First-principles data

* ordered inverse spinel Zn<sub>2</sub>SnO<sub>4</sub> (space group P4<sub>1</sub>22), substitutional palladium on the tin site (Pd<sub>Sn</sub>): DD-RSH-CAM nearest-neighbour distance d<sub>NN</sub> of Pd (neighbour: O), charge -1 1.99 Å, off-centre displacement of the Pd atom at charge -1 0.03 Å, nearest-neighbour distance d<sub>NN</sub> of Pd (neighbour: O), charge -2 2.18 Å, off-centre displacement of the Pd atom at charge -2 0.01 Å